Calculated properties

ordered Ga0.5In0.5ScO3 in #146 by PBEsol → me* 0.42 m₀
Ge1 Ni4 O8 Ti1 in #216, N dopant on an O site (N_{O}) (next to 1 Ge), N doping level: 12.5% by r²SCAN+rVV10 (remark: not the ground state) → total spin magnetic moment of the cell 7 μ_B, maximum spin magnetic moment on a single atom 1.605 μ_B
Cu3 O4 Zn1 in #47 by PBEsol → ΔHf -0.66 eV per atom
ordered SnS1.75Se0.25 in #156, As dopant on a S site (As_{S}) (site 3 of 7), 1 out of 21 by r²SCAN+D3(BJ) → total spin magnetic moment of the cell 1 μ_B, maximum spin magnetic moment on a single atom 0.291 μ_B